DFT results

We ran HSE06-D3(BJ)//r²SCAN+rVV10 on the reaction O-SiMe3* + O → O-SiMe2(CH2)* + OH (hydrogen abstraction by a radical; following O-H* + SiMe3(NMe2) → O-SiMe3* + HNMe2; the grafted Si is bonded to one O of the surface) on α-cristobalite SiO2(101) with 4.9 single silanols per nm² (1.63 nm² cell) (remark: not checked against measurements) and found that its energy barrier measured from the adsorbed state is 0.17 eV, its TS energy vs. separated reactants is 0.17 eV, its backward barrier from the adsorbed products is 0.32 eV and its overall barrier height, largest energy difference between any state and a later, higher one, counting desorption is 0.17 eV.